Computed values

ordered Hf0.75Zr0.25N (Cmmm), +1.5% biaxial strain in the (001) plane; GGA-PBEsol; mean density of states in a window of roughly ±0.2 eV centred on E_F 0.305 states/eV per atom; E(ε) − E(0) 8.311 meV atom⁻¹; half-trace of the in-plane stress tensor (compression negative) 7.728 GPa
ordered AgBiS1.5Te1.5 (Cm); vdW-DF2; cell volume per atom 34.0 Å3/atom